An ordered monolayer of the thiol C11H24S (R-SH → RS* + H*, R = undecyl, H* on a surface anion) on adsorbate-free monoclinic WO₃(001) surface was studied in r2SCAN+rVV10 on rev-vdW-DF2 geometries (remark: not checked against measurements; a small difference, which magnifies errors; at one density or more, protons moved, so the layer isn't quite the equation's product), where its reaction energy per additional molecule as coverage goes from 1.84 to 3.69 nm⁻² (negative if favourable) equals -1.9 eV.

Within PBE0-D3(BJ) on r2SCAN+rVV10 geometries, one CO2 molecule in Si₄O₅N₂ in the amorphous state (at one cell's lowest site, centred 2.58 Å from the nearest atom of the undisturbed glass, closest contact C to O 2.68 Å) (remark: not checked against measurements; a learned potential made the glass; for the intact gas, which may also react with the glass) is found to have a dissolution energy (referenced to the free gas, negative if favorable) of -0.23 eV.

Within r2SCAN meta-GGA, an O atom (bonded to 4 In; 3.31 Å from the defect) at an O vacancy (charge 0; the missing O was bonded to 3 In and 1 Zn; nearest metals Zn at 1.5 Å, In at 2.0 Å, In at 2.4 Å, In at 2.7 Å and In at 3.4 Å) in amorphous mixed oxide of indium, gallium and zinc in the atomic proportions 3:1:2 (remark: such values missed their lab check; a learned potential made the glass; includes a lasting rearrangement of the glass) is found to have a C_Q (e²qQ/h) of ¹⁷O of 2.87 MHz and a η_Q of 0.27.

Within RPBE at r2SCAN's lattice, H in an interstitial position neighboring La at the Hf position in HfZrO₄ (#7) (polar orthorhombic phase, Hf and Zr in alternate (001) planes, charge 0, C1 symmetry, local vibrational mode: the 2nd highest of 2, a bend or wag of H across its bond to O) is found to have a harmonic wavenumber of 921 cm⁻¹.

The reaction [C6H4N3]* + HfCp(NMe2)3 → NMe2* + [C6H4N3]Hf(C5H5)(NMe2)2 (HfCp(NMe2)3 = (cyclopentadienyl)tris(dimethylamido)hafnium) at a full inhibitor layer of benzotriazole (bound by benzotriazole + OH* → C6H4N3* + H2O; 2.1 per nm²), less one molecule per cell, on a-SiO₂ slab with 4.1 surface OH per nm² (1.45 nm² cell, gas at 10 Pa) was studied in transition-state theory on ωB97M-V//r2SCAN+rVV10 (remark: not checked against measurements; an unconfirmed saddle; one patch of a glass that a learned potential made; the reference layer relaxed to a lower form; the slab has a lower form; with estimated vibrations), where its log10 of the site-normalized net reaction rate in s⁻¹ at 150 °C, with competing channels neglected equals -0.1, its log10 of the site-normalized net reaction rate in s⁻¹ at 250 °C, with competing channels neglected equals -1.1 and its log10 of the site-normalized net reaction rate in s⁻¹ at 350 °C, with competing channels neglected equals -1.7.

An O atom (bonded to 2 Si at 1.62 Å with an angle of 144°; 5.5 Å into the amorphous SiO2 from the interface) in a stack of SiO2 on Si(111) (model 2) was studied in PBEsol ΔSCF on HSE06 geometries (remark: atoms' shifts narrowly missed their lab check; one small model of the interface), where its O 1s BE shift (reference: mean peak position inside the amorphous SiO₂ film) equals 0.07 eV, its initial-state shift ΔE_B of the O 1s level relative to its mean in the interior of the amorphous SiO₂ equals 0.08 eV and its electronic relaxation contribution to the O 1s BE shift from the average over interior oxygen atoms of the amorphous SiO₂ equals -0.01 eV.

The reaction [C4H9S]* + Ru(EtCp)2 → EtCp* + [C4H9S]Ru(EtCp) (Ru(EtCp)2 = bis(ethylcyclopentadienyl)ruthenium) at a full inhibitor layer of butanethiol (bound by BuSH + OH* → C4H9S* + H2O; 2.7 per nm²) on a-TiO₂ slab with 4.1 surface OH per nm² (1.46 nm² cell, gas at 10 Pa) was studied in transition-state theory on rev-vdW-DF2//r2SCAN+rVV10 (remark: not checked against measurements; from a constrained structure, not a true saddle; one patch of a glass that a learned potential made; the constraint may raise the top; the products lie above the transition state; with estimated vibrations), where its Arrhenius activation energy referenced to the adsorbed state at 250 °C equals 2.06 eV, its log10 k_fwd (k_fwd in s⁻¹, adsorbed reactant) at 250 °C equals -7.2 and its log10 of the fraction of impinging molecules that react at 250 °C equals -18.7.

Within LAK + Landauer transport, interstitial H at the (112)[1-10] symmetric tilt grain boundary in C11b MoSi2 (2.44 solute atoms per nm²) (remark: the same calculation in r2SCAN missed its lab check on pure metals' clean boundaries; may not be converged; sensitive to the cell, as the crystal has few channels) is found to have an additional specific resistance due to the solute of -2.7 fΩ m², a Sharvin-corrected specific resistance of 13.6 fΩ m², an electron reflection coefficient R (mean) of 61.3 % and an areal Landauer conductance of 0.04494 ×10¹⁵ S/m².

one C atom on free-standing monolayer 1H-WS2 with one S vacancy in the upper face was studied in r2SCAN+rVV10 (remark: r2SCAN+rVV10 missed the one such barrier measured; bonds of the sheet break open; only between two bound sites, not for getting free), where its barrier to pass through the sheet from where it lands (from above) equals 5.20 eV and its barrier to pass through the sheet from where it lands (from below) equals 0.95 eV.

Within RPBE, adsorbed methanol on the bare (111) surface of iridium (coverage 0.98 per nm², intact) (remark: the same calculation in r2SCAN+rVV10 missed its lab check) is found to have an adsorption energy, negative when adsorption is favourable of -0.09 eV.

Within CCSD(T)//ωB97X-D3(BJ), the gas-phase dissociative ionization e⁻ + CrO2H2 → CrO2H + H⁺ + 2 e⁻ (remark: not checked against measurements; some of this molecule's thresholds have a large triples correction) is found to have a thermodynamic threshold energy at 0 K of 16.02 eV.

Within r2SCAN+rVV10, MeNH2 adsorbed on TiN(111), with a full layer of NH in the places of the next N (coverage 1.08 per nm², intact) (remark: an idealized termination) is found to have a net charge of the adsorbed species by Bader partitioning of -0.02 e and a ΔΦ of 0.16 eV.